First-principles data

Within r2SCAN, anhydrite (CaO<sub>4</sub>S) (Cmcm, No. 63) is found to have a calculated band gap of 6.9 eV.

Within r2SCAN, the (10-11) surface of Ta2GaC MAX phase (P63/mmc) is found to have a surface energy of 2.3 J/m².

Within GW (G0W0 from r²SCAN), Mg<sub>15</sub>ZnSn<sub>16</sub>O<sub>48</sub> (magnesium zinc tin oxide) (R3, No. 146) (start: r²SCAN) is found to have a calculated band gap of 5.3 eV.

Within r2SCAN, ErIrSn (P-62m) is found to have an energy of formation of -0.9 eV per atom.

Within r²SCAN+rVV10, averaged at 300 K, GeMg<sub>2</sub>P<sub>4</sub>Sn (I-4, No. 82) is found to have a mean hole mass of 0.61 mₑ.

A (211) slab of SrCd<sub>4</sub>Sn<sub>2</sub> intermetallic (P4<sub>2</sub>/mnm, No. 136) was studied in r2SCAN, where its adsorption energy of whole CH4 in r2SCAN equals -0.17 eV.

Within r²SCAN+U, MgMn<sub>2</sub>O<sub>9</sub>P<sub>2</sub> (Pnma, No. 62) (remark: the magnetic order is undecided) is found to have a largest atomic moment of 3.43 μB, a magnetisation of 0.58 T and a lead of parallel spins over the best other order of 0.0 meV per magnetic atom.

Within r2SCAN, the (001) surface of LaTiN2 (Pmmn) is found to have a surface energy of 1.2 J/m².